Calculated properties

Compound  Symmetry  System  Theory  Orientationally averaged κph at room temperature from the BTE with MLIP force constants [W/m-K]  Lattice thermal conductivity (LTC) along the highest-LTC direction, MLFF-based BTE, 300 K [W/m-K]  LTC in the most thermally resistive direction at room temperature from the phonon Boltzmann equation with MLIP force constants [W/m-K]  Lattice thermal conductivity anisotropy ratio κ_max/κ_min at room temperature (BTE, machine-learned potential)  Average isotopically pure lattice thermal conductivity at room temperature (BTE, machine-learning potential) [W/m-K]  Average phonon broadening relative to mode frequency at room temperature from the BTE with a machine-learning force field [%]
PbHfO4  Cmmm  temperature: 300, grain: 20  Boltzmann equation in PET-MAD, on a structure that the potential relaxed and DFT didn't  19.35  24.72  15.26  1.62  19.43  1.60